Calculated properties

solid Sc(C9H15O2)3 (C9H15O2 has SMILES CCCCC(C(C)=O)=C(C)[O-]), molecular crystal, space group P-1, 2 formula units per primitive cell, hypothetical packing copied from the Co analogue
functional: rev-vdW-DF2
mass per unit volume: 1.218 g/cm^3

a bilayer of PtSSe (Se-Pt-S from the bottom) on PtS2 in AbC BcA stacking, sites lettered from the bottom, anions in capitals, strained to a common lattice
functional: HSE06-D3(BJ) on r2SCAN+rVV10 geometries
remark: not checked against measurements; sensitive to the layer spacing, which this method didn't relax
bilayer energy minus that of the AbC AbC stacking sequence: 42.92 meV per unit cell

alpha-cristobalite SiO2 (101) surface carrying 4.9 × 10¹⁴ single silanols/cm², band of the Hf-N stretch of N bonded to two C and Hf (mixed with the rock of CH3 bonded to N; symmetric N-C stretch of CH3 bonded to N; the higher in wavenumber of 2 such; one mode per cell) at the reacting site before the step O-Hf(C5H5)(NMe2)2* → O-HfH(C5H5)(NMe2)* + MeN=CH2 (earlier: HfCp(NMe2)3 binds at O-H and loses NMe2 as HNMe2), 1.6 nm² cell
functional: PBEsol
remark: not checked against measurements; rough, from few k-points
infrared intensity per cell, sum of the two in-plane polarizations: 20 km/mol

gaseous MgCl(OSiMe3), name: chloro(trimethylsiloxo)magnesium
functional: binary-encounter-Bethe (BEB) theory on G0W0 levels//ωB97X-D3(BJ)
remark: not checked against measurements
total cross section for ionization by electron impact at 100 eV: 19.9 Å²
total cross section for ionization by electron impact at 200 eV: 15.4 Å²
total cross section for ionization by electron impact at 500 eV: 8.87 Å²
total cross section for ionization by electron impact at 1000 eV: 5.33 Å²

amorphous oxide with a metal composition of In:Ga:Zn = 1:1:2, O atom (neighbours Zn at 1.90 Å (which has 3 O), Ga at 1.90 Å (4 O), Zn at 2.02 Å (4 O); 3.12 Å from the defect) at an O vacancy with one H 3.7 Å away (charge -1; as H on metal; the missing O was bonded to 2 Ga and 1 Zn; the metals nearest to the vacant site are Zn at 1.4 Å, In at 1.9 Å, Zn at 2.3 Å, Ga at 3.0 Å and Zn at 3.3 Å)
functional: LAK on r2SCAN geometries
remark: such values missed their lab check; a learned potential made the glass; metals trap two of the electrons, and in HSE06 such forms are almost never as stable as charge +1
C_Q(¹⁷O): 2.64 MHz
EFG tensor asymmetry: 0.45

ZrSi2 in Cmcm, interstitial N next to a vacancy of Zr
functional: r²SCAN
defect relaxation volume (216-site supercell): -3.5 Å^3
d_min(defect–Si): 1.77 Å
separation between the N defect and the vacancy center: 1.64 Å
Bader charge of the N defect atom: -2.36 e

nitrogen segregated at the Cu(111)∥Ti(0001) coincidence interface, one solute atom per 0.66 nm², matched at 4:3 surface cells, rotated by 30°, Ti strained by -0.6% and -0.6%
functional: r²SCAN
remark: this method missed its lab check; an idealized interface, with no sites tried inside the Ti; a lower, rearranged form isn't counted; the conductor would break within itself first
Rice-Wang change in cleavage work per impurity atom (negative when embrittling), impurity left on the Cu side of the cleaved interface: 3.30 eV
change in work of separation per area for cleavage that leaves the solute on copper: 0.80 J m-2

solid Ru(C20H28) (C20H28 has SMILES CC(C)(C)C([c-]1cccc1)C([c-]1cccc1)C(C)(C)C), molecular crystal, space group Pbca, 8 formula units per primitive cell
functional: rev-vdW-DF2
average Ru-C bond distance: 2.170 Å
shortest intermolecular hydrogen–hydrogen contact distance: 2.15 Å
nearest C–H distance between neighboring molecules: 2.78 Å
shortest intermolecular carbon–carbon contact distance: 3.62 Å
nearest Ru–C distance between neighboring molecules: 3.96 Å

reactant complex of the gas-phase protonolysis Cu(acac)2 + CH3CH(CH3)OH → Cu(CH3CH(CH3)O)(acac) + Hacac, doublet; Hacac: acetylacetone (enol), acac: acetylacetonate
functional: r2SCAN-D4//ωB97X-D3(BJ)
remark: not checked against measurements
relative enthalpy at 298 K (vs. separated reactants): -36.8 kJ mol⁻¹

tetragonal polymorph of ZrO2 (P42/nmc), clamped to the polar phase's (101) plane at +1% biaxial strain, in its own lowest orientation
functional: LDA
remark: the same calculation in r2SCAN+rVV10 missed its lab check
ΔE relative to the polar Pca2_1 film: 11.1 meV per formula unit

gaseous BiMe, name: methylbismuth
functional: binary-encounter-Bethe (BEB) theory on G0W0 levels//ωB97X-D3(BJ)
remark: not checked against measurements
total cross section for ionization by electron impact at 10 eV: 0.834 Å²
total cross section for ionization by electron impact at 12 eV: 1.88 Å²
total cross section for ionization by electron impact at 15 eV: 3.24 Å²
total cross section for ionization by electron impact at 20 eV: 5.30 Å²
total cross section for ionization by electron impact at 30 eV: 7.67 Å²
total cross section for ionization by electron impact at 50 eV: 8.88 Å²

transition structure for formation of Ti(CH3)Br3 and In(CH3)2Br via gas-phase ligand exchange of TiBr4 with In(CH3)3, singlet path
functional: ωB97X-D3(BJ)
Ti-Br distance (breaking bond): 2.37 Å
Mayer bond order of the scissile titanium–bromine bond: 1.03
In-C distance (breaking bond): 2.19 Å
Mayer bond order of the scissile indium–carbon bond: 0.89
Ti···C separation in the nascent bond: 3.02 Å
MBO(Ti···C) for the bond being formed: 0.16